Q: What does HISS give for interstitial Zr in monoclinic ZrO2 [P21/c] (net spin 0 μB at charge 0 and 1 μB at charge -1, in a metastable form at charge 0) (remark: a lower electronic state was found; one vibration describes it poorly; from an extrapolated curve; such barriers missed their lab check, and real ones can be far lower)?
A: The classical e⁻ capture barrier (CCD curve crossing, q$_{initial}$ = 0) is 0.05 eV and the Marcus electron-capture barrier, q = 0 is 0.01 eV.

Task: estimate the HISS result for Hf on Si's site next to a vacancy of N in β-Si3N4 [P63/m] (on the N site with 3 Si neighbours at a mean 1.73 Å, net spin 1 μB at charge +2 and 0 μB at charge +1) (remark: one charge is never the lowest (negative U); one vibration describes it poorly; such barriers missed their lab check, and real ones can be far lower).
Answer: classical hole-capture energy barrier from the crossing of the configuration-coordinate curves, initial charge +1 0.16 eV and hole capture barrier from Marcus theory (initial charge state +1) 0.13 eV

Q: What does HISS give for a pair made of a H interstitial and O-site F in α-aluminium oxide (overall spin moment 0 μB when the defect charge is +2, 1 μB when it is +1, metastable arrangement when it is +2) (remark: one charge is never the lowest (negative U); the pair isn't bound at some charges; one vibration describes it poorly; from an extrapolated curve; such barriers missed their lab check, and real ones can be far lower)?
A: The classical e⁻ capture barrier (CCD curve crossing, q$_{initial}$ = +2) is 0.26 eV and the Marcus electron-capture barrier, q = +2 is 0.16 eV.

Task: estimate the DD-r2SCAN result for Re on Ti's site in rutile TiO2 [P42/mnm] (net spin 3 μB at charge 0 and 4 μB at charge -1) (remark: the spin is unsure; depends on the cell's size; the host also self-traps holes; from an extrapolated curve; such barriers missed their lab check, and real ones can be far lower).
Answer: classical hole-capture energy barrier from the crossing of the configuration-coordinate curves, initial charge -1 1.71 eV and hole capture barrier from Marcus theory (initial charge state -1) 1.87 eV

Task: estimate the HSE06 result for Mn on Ga's site next to a vacancy of N in wurtzite GaN [P63mc] (net spin 4 μB at charge +1 and 5 μB at charge 0, in a metastable form at charge +1) (remark: from an extrapolated curve; such barriers missed their lab check, and real ones can be far lower).
Answer: classical hole-capture energy barrier from the crossing of the configuration-coordinate curves, initial charge 0 0.03 eV

Q: What does DD-r2SCAN give for Mg-site Mn in magnesia (MgO) [Fm$\bar{3}$m] (spin magnetic moments of 4 and 5 μB in charge states +1 and 0, respectively) (remark: from an extrapolated curve; such barriers missed their lab check, and real ones can be far lower)?
A: The classical hole-capture energy barrier from the crossing of the configuration-coordinate curves, initial charge 0 is 0.53 eV.

Q: What does HISS give for a pair made of Ga on a lattice site and Al on a lattice site in elemental silicon-I (spin magnetic moments of 1 and 0 μB in charge states -1 and -2, respectively) (remark: the pair isn't bound at some charges; such barriers missed their lab check, and real ones can be far lower)?
A: The classical e⁻ capture barrier (CCD curve crossing, q$_{initial}$ = -1) is 0.00 eV, the Marcus electron-capture barrier, q = -1 is 0.00 eV and the hole capture barrier from Marcus theory (initial charge state -2) is 0.92 eV.

Task: estimate the r²SCAN result for Al-site Sb in rhombohedral lanthanum aluminum oxide [R$\bar{3}$c] (spin magnetic moments of 0 and 1 μB in charge states +2 and +1, respectively) (remark: one charge is never the lowest (negative U); from an extrapolated curve; such barriers missed their lab check, and real ones can be far lower).
Answer: classical e⁻ capture barrier (CCD curve crossing, q$_{initial}$ = +2) 0.28 eV, Marcus electron-capture barrier, q = +2 0.28 eV and hole capture barrier from Marcus theory (initial charge state +1) 1.11 eV

Q: What does r²SCAN give for a pair made of a missing N atom and Al-site Hf in wurtzite aluminium nitride (spin magnetic moments of 0 and 1 μB in charge states +2 and +1, respectively) (remark: the pair isn't bound at some charges; from an extrapolated curve; such barriers missed their lab check, and real ones can be far lower)?
A: The classical e⁻ capture barrier (CCD curve crossing, q$_{initial}$ = +2) is 1.28 eV.

Task: estimate the HSE06 result for Mn on In's site in zinc-blende InP [F-43m] (net spin 4 μB at charge 0 and 5 μB at charge -1) (remark: depends on the cell's size; from an extrapolated curve; such barriers missed their lab check, and real ones can be far lower).
Answer: classical e⁻ capture barrier (CCD curve crossing, q$_{initial}$ = 0) 2.15 eV and classical hole-capture energy barrier from the crossing of the configuration-coordinate curves, initial charge -1 0.05 eV

Task: estimate the r²SCAN result for a pair made of a missing O atom and Hf-site Sc in monoclinic hafnium dioxide [P2$_{1}$/c] (oxygen site having 3 hafnium neighbours, mean distance 2.08 Å, excess of spin-up over spin-down worth 1 μB at charge 0 and 0 μB at charge -1, charge -1 relaxed to a metastable form) (remark: the host also self-traps holes; such barriers missed their lab check, and real ones can be far lower).
Answer: classical hole-capture energy barrier from the crossing of the configuration-coordinate curves, initial charge -1 2.28 eV and hole capture barrier from Marcus theory (initial charge state -1) 2.44 eV

Task: estimate the r²SCAN result for Hf-site Ge in hafnon (hafnium orthosilicate) (spin magnetic moments of 1 and 0 μB in charge states +1 and 0, respectively) (remark: one charge would lose its carrier to a band; from an extrapolated curve; such barriers missed their lab check, and real ones can be far lower).
Answer: classical hole-capture energy barrier from the crossing of the configuration-coordinate curves, initial charge 0 0.17 eV and hole capture barrier from Marcus theory (initial charge state 0) 0.18 eV

Q: What does HISS give for P on Si's site next to interstitial H in alpha-quartz SiO2 [P3221] (net spin 0 μB at charge 0 and 1 μB at charge -1) (remark: one charge is never the lowest (negative U); one vibration describes it poorly; such barriers missed their lab check, and real ones can be far lower)?
A: The classical e⁻ capture barrier (CCD curve crossing, q$_{initial}$ = 0) is 0.57 eV.

Q: What does HSE06 give for a pair made of Si-site vanadium and Si-site As in 4H-carborundum (hk configuration on Si sites, total magnetic moment 0 μ_B for q = +2 and 1 μ_B for q = +1) (remark: the pair isn't bound at some charges; such barriers missed their lab check, and real ones can be far lower)?
A: The classical hole-capture energy barrier from the crossing of the configuration-coordinate curves, initial charge +1 is 0.04 eV and the hole capture barrier from Marcus theory (initial charge state +1) is 0.04 eV.

Q: What does DD-r2SCAN give for O-site F in hexagonal lanthanum(III) oxide (oxygen site having 6 lanthanum neighbours, mean distance 2.73 Å, excess of spin-up over spin-down worth 1 μB at charge 0 and 0 μB at charge -1, charge -1 relaxed to a metastable form) (remark: from an extrapolated curve; such barriers missed their lab check, and real ones can be far lower)?
A: The classical e⁻ capture barrier (CCD curve crossing, q$_{initial}$ = 0) is 0.02 eV and the Marcus electron-capture barrier, q = 0 is 0.02 eV.

Q: What does HISS give for Sn-site Co in rutile stannic oxide [P4$_{2}$/mnm] (overall spin moment 1 μB when the defect charge is 0, 2 μB when it is -1, metastable arrangement when it is -1) (remark: a lower electronic state was found; from an extrapolated curve; such barriers missed their lab check, and real ones can be far lower)?
A: The classical e⁻ capture barrier (CCD curve crossing, q$_{initial}$ = 0) is 0.36 eV.